Calculated properties

PBEsol with the coupling to phonons predicts that cubic ThTl3 (Pm-3m, #221) has a Sommerfeld coefficient γ of 7.90 mJ/(mol K²). PBEsol with the coupling to phonons predicts that cubic BiPdS (P213, #198) has a Sommerfeld coefficient γ of 4.61 mJ/(mol K²). PBEsol with the coupling to phonons predicts that cubic PtSbSe (P213, #198) has a Sommerfeld coefficient γ of 4.37 mJ/(mol K²). PBEsol with the coupling to phonons gives Zr6ReTe2 (P-62m) a Sommerfeld coefficient γ of 39.70 mJ/(mol K²). PBEsol with the coupling to phonons gives hexagonal Zr2NbMoC4 (P-6m2, #187) a Sommerfeld coefficient γ of 13.42 mJ/(mol K²). PBEsol with the coupling to phonons predicts that cubic IrPdBe2 (Fm-3m, #225) has a Sommerfeld coefficient γ of 2.31 mJ/(mol K²). PBEsol with the coupling to phonons gives orthorhombic La2Cu (Pnma, #62) a Sommerfeld coefficient γ of 13.11 mJ/(mol K²). PBEsol with the coupling to phonons gives cubic NaPb3 (Pm-3m, #221) a Sommerfeld coefficient γ of 11.12 mJ/(mol K²).